Simulation summary

dissociation of adsorbed N₂O into adsorbed N₂ and O on the Rh(111) surface precovered with 1.9 MeCp ligands per nm², 1.57 nm² cell by rev-vdW-DF2 => nitrogen-oxygen distance in the activated complex (bond being broken) 1.56 angstrom, absolute value of the transition-state imaginary frequency, frozen slab 474 cm⁻¹, net Bader charge of the adsorbate at the transition state -0.84 e, ΔZPE‡ (forward) -0.04 eV